Computed values

Q: What does PBEsol+DMFT give for a neutral iron monovacancy (V_Fe) (next to 8 Fe) in cubic Fe7Rh [Im-3m, #229] (32-atom supercell)?
A: The maximum long-time d-shell magnetic moment in the paramagnetic phase is 2.394 μ_B and the maximum equal-time d-shell moment is 2.694 μ_B.

Task: estimate the PBEsol+DMFT result for Zr2Fe8Si3Ge [Amm2].
Answer: maximum long-time d-shell magnetic moment in the paramagnetic phase 0.658 μ_B, maximum equal-time d-shell moment 1.861 μ_B and m*/m_band 1.819

Task: estimate the PBEsol+DMFT result for orthorhombic Fe2IrZn [Cmmm, #65].
Answer: maximum long-time d-shell magnetic moment in the paramagnetic phase 1.907 μ_B and maximum equal-time d-shell moment 2.388 μ_B

Q: What does PBEsol+DMFT give for hexagonal Sr2NiCuAs2 [P-6m2, #187]?
A: The maximum long-time d-shell magnetic moment in the paramagnetic phase is 0.227 μ_B and the maximum equal-time d-shell moment is 0.951 μ_B.

Task: estimate the PBEsol+DMFT result for a thin (11-20)-oriented layer of LaCrAs2 (slab thickness of about 8 Å, indexed in the ordered cell, La atoms nearest the surface replaced with Y).
Answer: maximum long-time d-shell magnetic moment in the paramagnetic phase 4.367 μ_B and maximum equal-time d-shell moment 4.447 μ_B

Task: estimate the PBEsol+DMFT result for Y3Ni2AuIn3 [P-62m].
Answer: maximum long-time d-shell magnetic moment in the paramagnetic phase 0.050 μ_B, maximum equal-time d-shell moment 1.008 μ_B and m*/m_band 1.094

Task: estimate the PBEsol+DMFT result for a neutral palladium monovacancy (V_Pd) (site 1 of 3) in orthorhombic Fe4PtPd3 [Cmmm, #65] (32-atom supercell).
Answer: maximum long-time d-shell magnetic moment in the paramagnetic phase 2.807 μ_B and maximum equal-time d-shell moment 2.955 μ_B

Task: estimate the PBEsol+DMFT result for tetragonal Co4Pt3 [I4/mmm, #139].
Answer: maximum long-time d-shell magnetic moment in the paramagnetic phase 1.233 μ_B, maximum equal-time d-shell moment 1.781 μ_B and m*/m_band 3.024

Q: What does PBEsol+DMFT give for Sc2NiGa [P4/mmm]?
A: The maximum long-time d-shell magnetic moment in the paramagnetic phase is 0.093 μ_B, the maximum equal-time d-shell moment is 1.030 μ_B and the m*/m_band is 1.133.

Task: estimate the PBEsol+DMFT result for a neutral Sc interstitial in ScVF6 [Fm-3m] (32-atom cell).
Answer: maximum long-time d-shell magnetic moment in the paramagnetic phase 1.972 μ_B and maximum equal-time d-shell moment 2.050 μ_B

Q: What does PBEsol+DMFT give for orthorhombic RuWO5 [Pmma, #51]?
A: The maximum long-time d-shell magnetic moment in the paramagnetic phase is 0.135 μ_B and the maximum equal-time d-shell moment is 1.501 μ_B.

Q: What does PBEsol+DMFT give for CoCu2 [P2/m]?
A: The maximum long-time d-shell magnetic moment in the paramagnetic phase is 1.115 μ_B, the maximum equal-time d-shell moment is 1.665 μ_B and the m*/m_band is 3.204.

Q: What does PBEsol+DMFT give for HfNb2TiO8 [Imm2]?
A: The maximum long-time d-shell magnetic moment in the paramagnetic phase is 0.751 μ_B, the maximum equal-time d-shell moment is 1.417 μ_B and the m*/m_band is 1.782.

Q: What does PBEsol+DMFT give for a substitutional bromine impurity at the chlorine site (Br_Cl) (6-fold site) in Li6FeCl8 Suzuki phase (x_Br = 6.25%)?
A: The maximum long-time d-shell magnetic moment in the paramagnetic phase is 3.868 μ_B and the maximum equal-time d-shell moment is 3.885 μ_B.

Q: What does PBEsol+DMFT give for orthorhombic AuRhGeSe4 [Imma, #74]?
A: The maximum long-time d-shell magnetic moment in the paramagnetic phase is 0.000 μ_B and the maximum equal-time d-shell moment is 1.194 μ_B.

Q: What does PBEsol+DMFT give for a substitutional cadmium impurity at the gold site (Cd_Au) in cubic Nb6RhAu [Pm-3, #200] (1 out of 4)?
A: The maximum long-time d-shell magnetic moment in the paramagnetic phase is 0.131 μ_B and the maximum equal-time d-shell moment is 1.749 μ_B.

Task: estimate the PBEsol+DMFT result for monoclinic NaLiTiCrSe4 [P2/m, #10].
Answer: maximum long-time d-shell magnetic moment in the paramagnetic phase 3.402 μ_B and maximum equal-time d-shell moment 3.594 μ_B

Q: What does PBEsol+DMFT give for a neutral iron monovacancy (V_Fe) (next to 4 Fe and 4 Ni) in cubic Fe2NiGa [F-43m, #216] (32-atom supercell)?
A: The maximum long-time d-shell magnetic moment in the paramagnetic phase is 2.362 μ_B and the maximum equal-time d-shell moment is 2.631 μ_B.

Q: What does PBEsol+DMFT give for As substituting for Si in Mn2FeSi [I4/mmm] (1 in 8)?
A: The maximum long-time d-shell magnetic moment in the paramagnetic phase is 2.523 μ_B and the maximum equal-time d-shell moment is 2.910 μ_B.

Q: What does PBEsol+DMFT give for Ti2FeIr2PdAl2 [P-4m2]?
A: The maximum long-time d-shell magnetic moment in the paramagnetic phase is 0.678 μ_B and the maximum equal-time d-shell moment is 1.791 μ_B.

Q: What does PBEsol+DMFT give for monoclinic Ni2CuAg5Al2 [Pm, #6]?
A: The maximum long-time d-shell magnetic moment in the paramagnetic phase is 0.417 μ_B, the maximum equal-time d-shell moment is 1.012 μ_B and the m*/m_band is 2.032.

Q: What does PBEsol+DMFT give for a neutral oxygen monovacancy (V_O) (site 3 of 3) in h-LiMnBO3 (36-atom supercell) (remark: not the ground state)?
A: The maximum long-time d-shell magnetic moment in the paramagnetic phase is 4.852 μ_B and the maximum equal-time d-shell moment is 4.867 μ_B.

Task: estimate the PBEsol+DMFT result for orthorhombic CaV2O5 [Pmmn, #59] (remark: not the ground state).
Answer: maximum long-time d-shell magnetic moment in the paramagnetic phase 0.997 μ_B and maximum equal-time d-shell moment 1.579 μ_B

Q: What does PBEsol+DMFT give for a substitutional manganese impurity at the palladium site (Mn_Pd) in CsCl-type PdIn (1 out of 16)?
A: The maximum long-time d-shell magnetic moment in the paramagnetic phase is 3.508 μ_B and the maximum equal-time d-shell moment is 3.637 μ_B.

Task: estimate the PBEsol+DMFT result for 2H-MoS2.
Answer: maximum long-time d-shell magnetic moment in the paramagnetic phase 0.000 μ_B and maximum equal-time d-shell moment 1.725 μ_B

Task: estimate the PBEsol+DMFT result for the (110) surface of Fe4RhPd4 [I4/mmm] (11.2 Å film).
Answer: maximum long-time d-shell magnetic moment in the paramagnetic phase 2.978 μ_B and maximum equal-time d-shell moment 3.065 μ_B

Q: What does PBEsol+DMFT give for V substituting for Ta (site 2 of 2) in HfZrTa2Se8 [Cm] (1 in 4)?
A: The maximum long-time d-shell magnetic moment in the paramagnetic phase is 2.213 μ_B and the maximum equal-time d-shell moment is 2.569 μ_B.

Task: estimate the PBEsol+DMFT result for TiIrSi [P31m].
Answer: maximum long-time d-shell magnetic moment in the paramagnetic phase 0.153 μ_B and maximum equal-time d-shell moment 1.592 μ_B

Task: estimate the PBEsol+DMFT result for a free-standing 2D crystal of orthorhombic CrSCl [Pmmn, #59] (2 monolayers).
Answer: maximum long-time d-shell magnetic moment in the paramagnetic phase 3.124 μ_B and maximum equal-time d-shell moment 3.322 μ_B

Task: estimate the PBEsol+DMFT result for monoclinic HfNb2Ga3 [P2/m, #10].
Answer: maximum long-time d-shell magnetic moment in the paramagnetic phase 0.073 μ_B, maximum equal-time d-shell moment 1.701 μ_B and m*/m_band 1.067

Task: estimate the PBEsol+DMFT result for cubic CrIr3 [Pm-3m, #221].
Answer: maximum long-time d-shell magnetic moment in the paramagnetic phase 1.083 μ_B and maximum equal-time d-shell moment 2.305 μ_B

Q: What does PBEsol+DMFT give for a substitutional vanadium impurity at the tungsten site (6-fold site) in trigonal W2Mo4C5Si [P3m1, #156] (x_V = 25%)?
A: The maximum long-time d-shell magnetic moment in the paramagnetic phase is 0.192 μ_B and the maximum equal-time d-shell moment is 1.766 μ_B.